* Ca-La-Cu-Al compound CaLa₂Cu₂Al₇ in R3̄m: r2SCAN plasma frequency 4.13 eV, √⟨v_F²⟩ 5.72 ×10⁵ m/s, bulk resistivity × electron mean free path 17.4 ×10⁻¹⁶ Ω m², minimum plasma frequency 3.62 eV, ω_p,max 4.36 eV, ρ × λ (best axis) 15.3 ×10⁻¹⁶ Ω m²